First-principles data

Within transition-state theory on PBEsol with r²SCAN+rVV10's prefactor, a single Ni adatom on clean InP(110) (remark: the same calculation in r2SCAN+rVV10 missed its lab check on barriers; the adatom is metastable, as it's lower once it enters or rearranges the surface; it lies within the top layers, so is no ordinary adatom) is found to have a Γ<sub>hop</sub> per path in the second easiest direction at 25 °C of 2.5e-16 s⁻¹, a Γ<sub>hop</sub> per path in the second easiest direction at 100 °C of 1e-10 s⁻¹, a Γ<sub>hop</sub> per path in the second easiest direction at 250 °C of 0.00026 s⁻¹ and a Γ<sub>hop</sub> per path in the second easiest direction at 400 °C of 0.93 s⁻¹.

Janus monolayer PbGeSe<sub>2</sub> of SnS type with Ge–Se in the top sublayer and Pb–Se in the bottom sublayer (structural relaxation initialized in a polar state) was studied in DFT (LDA) (remark: not checked against measurements), where its VBM energy with the top-side vacuum level set to zero equals -5.053 eV and its CBM energy referenced to the top-surface vacuum level equals -4.105 eV.

the reaction Ru(acac)2(CO)2* + H* → Ru(acac)(CO)2* + Hacac* on Ru(10-15) precovered with 8.9 H per nm² (1.69 nm² cell, Hacac: acetylacetone (enol), acac: acetylacetonate) was studied in rev-vdW-DF2 (remark: this method missed its lab check on clean surfaces' barriers; the clean surface was searched harder than the layer; DFT didn't follow the whole path; it binds differently on the clean surface; the clean surface's cell may differ in width; the clean surface's value is doubtful), where its ΔE<sub>a</sub>,app (covered − clean), with gas-phase reference states equals 1.63 eV.

Within r²SCAN+rVV10, GaMe3 adsorbed on bare WC(0001), ending in W (non-dissociative adsorption, θ = 1.14 nm⁻²) (remark: at best metastable, as a reacted form is lower in r2SCAN+rVV10) is found to have a surface deformation energy of 0.20 eV, a ΔE<sub>def</sub> of the adsorbate of 0.66 eV, an interaction energy between the deformed adsorbate and the deformed surface of -3.03 eV and an adsorption energy contribution from nonlocal vdW correlation of -0.64 eV.

Within DFT-r2SCAN, an extra Re atom in amorphous Ta39Al14N47 (relaxed from the largest voids, mean over sites) (remark: not checked against measurements; a learned potential made the glass) is found to have a solution energy relative to bulk Re of 2.44 eV.

A Mg atom (bonded to 2 C, and to 3 O of the surface) of intact adsorbed Mg(EtCp)2 on hydroxylated α-Al<sub>2</sub>O<sub>3</sub>(0001) slab carrying 15.3 bridging OH groups per square nanometer of surface (areal coverage of 0.73 per square nanometer) was studied in r²SCAN on r²SCAN+rVV10 geometries (remark: partly dissociated, with a bond stretched by over 18%), where its net Bader charge of the magnesium atom in the ground state equals 1.66 e, its Bader charge on Mg in the core-hole state, including the charge of the hole equals 2.07 e and its Bader electrons gained by the adsorbate upon core-hole creation (overestimates the charge transfer) equals 0.16.

V_O point defect at the 180° DW on (010) in o-HfO<sub>2</sub> (Pca2_1) (with the tetragonal pattern kept and the polar layers in register, at -1% biaxial strain across the polar axis, charge 0, defect at (0.25, 0.75, 0.25) of the non-polar parent's cell, 3-fold O site, one defect per 53 Å² of wall, wall moving with oxygen staying in its cation tetrahedron) was studied in r²SCAN+rVV10 (remark: not checked against measurements), where its E<sub>b</sub> (wall step through the defect, easier direction) equals 0.088 eV, its energy barrier for the DW to step through the point defect, hard direction of motion equals 0.088 eV, its overall barrier to wall passage through the defect, lower-barrier direction equals 0.283 eV, its ΔE<sub>barrier</sub> for the DW to pass the defect, overall, harder direction equals 0.283 eV and its activation energy for motion of an equal area of pristine domain wall equals 0.213 eV.

Within DFT-r2SCAN, a F<sub>i</sub>-Zn<sub>Ga</sub> pair in GaN (gallium(III) nitride) (charge -1, Cs symmetry, local vibrational mode: the 4th highest of 6, mostly of atoms other than the defect's F, in a phonon gap) is found to have a KE(N)/KE(mode) for N at 2.48 Å from defect F (higher ratio of 2 such atoms) of 0.37, a proportion of the vibrational mode's kinetic energy carried by an N neighbour 2.48 Å away from the F of the defect (lesser share of 2 such neighbours) of 0.28, a fraction of the mode's kinetic energy on a Zn atom 1.97 Å from the defect's F atom of 0.03 and a fraction of the mode's kinetic energy on a Ga atom 2.18 Å from the defect's F atom of 0.02.

An F atom (in F4Ta; bonded to Ta; one of 2 alike) of reacted TaF5 (split into F4Ta (on Si and Ti) and F (on Ti)) on clean C54-TiSi<sub>2</sub>(001) slab (areal coverage of 0.64 per square nanometer) was studied in r²SCAN ΔSCF on r²SCAN+rVV10 geometries (remark: not checked against measurements; the thin slab distorts; the surface is metastable, as it has a lower form; other products may be lower), where its ΔE<sub>B</sub>(F 1s) + Φ(adsorbate-free surface), relative to the average over 5 F bonded to Ta in gaseous TaF<sub>5</sub> equals -4.77 eV, its initial-state part of the F 1s shift (relative to F bonded to Ta in gaseous TaF5, a mean over 5 such atoms, after adding the adsorbate-free surface's work function) equals -2.03 eV and its final-state (screening) part of the F 1s shift (relative to F bonded to Ta in gaseous TaF5, a mean over 5 such atoms, after adding the adsorbate-free surface's work function) equals -2.74 eV.

the aqueous cleavage of the Si-F bond of Si(SiH3)3-F (a cluster model of silicon after a halogen's etch) by acid hydrolysis with H3O⁺ (6 further explicit waters, etchant at 1 mol/L, direct path with no adduct) was studied in ωB97M-V/C-PCM//B3LYP-D4 (remark: this method missed its lab check; probably too high, as the hydronium must stay beside the bond), where its free energy of the pre-reaction complex with respect to the isolated reactants at 25 °C equals 40.8 kJ/mol, its Gibbs free energy of the transition state (Si–O formation, Si–F cleavage, 2 H transfers) relative to the separated reactants at 25 °C equals 76.6 kJ/mol and its product-complex free energy at 25 °C, referenced to the free reactants equals 57.1 kJ/mol.

The ligand transfer F* + MoO2Cl2 → Cl* + MoO2FCl, which hands Cl to a top Zn atom (originally bonded to 4 F and 1 O) on fluorinated wurtzite ZnO(10-10), with 11.9 F per nm² (1.34 nm² cell) was studied in rev-vdW-DF2//r²SCAN+rVV10 (remark: r2SCAN+rVV10 missed its lab check on barriers; a lower path may exist; other bonds change too; the surface is metastable, as it has a lower form), where its reaction barrier with respect to the adsorbed reactant equals 0.42 eV, its energy of the TS referenced to the separated reactants equals -0.22 eV and its transition-state energy relative to the adsorbed products equals 0.00 eV.

Within LAK on r²SCAN geometries, a Zn atom (bonded to 4 O at 1.94 to 2.09 Å) in indium zinc oxide (amorphous, 2 In per 1 Zn) (defect-free quenched configuration #6) (remark: such values missed their lab check; a learned potential made the glass) is found to have a ⁶⁷Zn quadrupole coupling constant (C_Q) of -22.0 MHz.

Within r²SCAN with semicore states, an O atom (bonded to 3 Ga at 1.86 to 1.88 Å) (the highest in coupling of 3 such) in amorphous Ga-Zn oxide (Ga:Zn = 2:1) (defect-free, quenched sample 8) (remark: such values missed their lab check; a learned potential made the glass) is found to have a ¹⁷O quadrupolar coupling constant C_Q of 5.98 MHz.

Within r²SCAN+rVV10//rev-vdW-DF2, Al(N(CH<sub>3</sub>)<sub>2</sub>)F<sub>2</sub> adsorbed at the Al termination of D0₂₃ ZrAl<sub>3</sub>(110) (remark: the same calculation in rev-vdW-DF2 missed its lab check) is found to have an energy of adsorption (negative = exothermic) of -2.92 eV and a ΔE<sub>form</sub>, energy zero set by solid Al and CH<sub>4</sub>, NH<sub>3</sub>, HF and H<sub>2</sub> gases of -3.71 eV.

Within r²SCAN+rVV10 on rev-vdW-DF2 geometries, an ordered monolayer of the thiol C6H5F9S (R-SH → RS* + ½ H2, R = 1H,1H,2H,2H-perfluorohexyl) on adsorbate-free Rh(111) surface (grafting density 2.68 molecules/nm², 1 per simulation cell) (remark: this kind of calculation missed its lab check; such changes were mostly too negative) is found to have a ΔWF upon coating of -0.25 eV.

Within r²SCAN + harmonic transition-state theory, one additional C atom incorporated in an amorphous Ta<sub>50</sub>Si<sub>20</sub>N<sub>30</sub> matrix (mean across supercells, quantum tunneling not included) (remark: not checked against measurements; a cell of the glass isn't fully settled; the settled glass's own saddles weren't calculated, which makes the barrier unsure; a most stable site has a host atom moved to another place, and a lower one may have been missed; for H in metallic glasses such barriers are mostly above the measured ones; a learned potential made the glass; may be off by several orders of magnitude) is found to have a log10 of the diffusion coefficient in m²/s at 25 °C of -52.5, a log10 of the diffusion coefficient in m²/s at 100 °C of -43.3 and a log10 of the diffusion coefficient in m²/s at 400 °C of -26.9.

Within PBEsol (partly with r²SCAN force constants) + T-matrix and Boltzmann transport, Au on Zn's site in ZnInGaO4 in R3m (ordered model, charge +1, no free-carrier scattering, 1e20 defects/cm³) (remark: the same calculation in r2SCAN missed its lab check on dopants that give free carriers; the real, disordered material conducts heat much less well) is found to have a ⟨τ<sub>ph</sub>-def⁻¹⟩ at 1.5 THz (mass difference only) of 6.0 ns⁻¹.

An O<sub>N</sub>-Al<sub>Si</sub> pair in Si<sub>2</sub>N<sub>2</sub>O (disilicon dinitride oxide) in Cmc2<sub>1</sub> (charge -1, spin 1/2, about C1 symmetry, nucleus: Si with 1 O at 1.62 Å and 2 N at 1.74 to 1.75 Å, with the most spin) was studied in r²SCAN on HSE06 geometries (remark: this charge is never the stable one; the isotropic part lacks core polarization), where its isotropic part of the ²⁹Si hyperfine tensor equals -934 MHz and its ²⁹Si anisotropic hyperfine parameter b (with A∥ = a + 2b) equals -58.7 MHz.

Within r²SCAN ΔSCF on HSE06 geometries, an O atom (bonded to 2 Si at 1.61 to 1.67 Å with an angle of 131°; 3.1 Å from the defect's centre; 1.5 Å into the amorphous SiO2 from the interface) at a Si dangling bond (backed by two Si and one Ge, a centre of the Pb family) (charge -1; 0.7 Å into the Si0.5Ge0.5 from the interface) in a stack of SiO2 on Si0.5Ge0.5(001) strained to Si (remark: atoms' shifts narrowly missed their lab check; one small model of the interface; the alloy is an ordered stand-in) is found to have an O 1s core-level shift with respect to the mean binding energy in the interior of a-SiO<sub>2</sub> without the defect of -1.50 eV.

Within r²SCAN+rVV10 on rev-vdW-DF2 geometries, an ordered monolayer of the alkyne C14H26 (R-C≡CH → RCC* + ½ H2, R = dodecyl) on bare RuAl(110) surface (grafting density 5.32 molecules/nm², 2 per simulation cell) (remark: not checked against measurements; r2SCAN+rVV10's magnetism here may be an artefact) is found to have a per-molecule reaction energy ΔE<sub>r</sub> (from the uncoated surface and gaseous reactant, ΔE<sub>r</sub> < 0 favorable) of -3.13 eV and a bare-substrate work function of 4.81 eV.

Within DFT-HSE06, a near-interfacial C_i defect in the Al<sub>2</sub>O<sub>3</sub>-on-4H-SiC(0001) structure (interface 2 between 4H-SiC (C face, (000-1)) and amorphous Al<sub>2</sub>O<sub>3</sub>, 4.4 Å into the Al<sub>2</sub>O<sub>3</sub>, bonded to 1 Al + 2 O at charge +2, to 3 Al + 1 O at charge -2) (remark: one site in one model; includes a wider rearrangement of the stack; this method missed its lab check; includes rebonding) is found to have an offset ΔQ of the potential energy minima in the configuration coordinate diagram, +2/0 of 22.7 amu^½ Å.

Within rev-vdW-DF2 with HSE06 band edges, interstitial W in Si2CN4 in Aea2 (with the pure elements as reservoirs) (remark: a lower state may be missing; not checked against measurements) is found to have a formation energy with the Fermi level at midgap of 2.76 eV and a lowest-formation-energy charge state at midgap of 0.00 e.

Within rev-vdW-DF2, the dissociation RuF₅* → RuF₄* + F* on the mixed Ru/Si-terminated RuSi(110) surface (CsCl structure) precovered with 16.5 Ru atoms per nm² (supercell area of 0.97 nm²) (remark: this method missed its lab check on clean surfaces' barriers; the program warned about an electronic state; it may split as it lands) is found to have a forward activation barrier from the adsorbed reactant of 0.41 eV.

The reaction Si-O + HCl → Si-Cl + H-O of one molecule with one Si-O bond in x = 1.5 composition of a-SiOₓ modeled by Si<sub>44</sub>O<sub>66</sub> (at one 1.63 Å bond picked as typical, with the attacked Si bonded to 3 O and 1 Si, and the leaving O to 2 Si at an angle of 146° to the bond, with the molecule beside it, before it reacts) was studied in r²SCAN+rVV10 (remark: the glass is a bond-switching model), where its distance between the attacked Si and the leaving O equals 1.64 Å, its Si(attacked)–Cl(molecule) distance equals 3.25 Å, its internuclear distance r from the transferred H to the Cl of the attacking molecule equals 1.30 Å and its O(leaving)–H(transferred) distance equals 3.67 Å.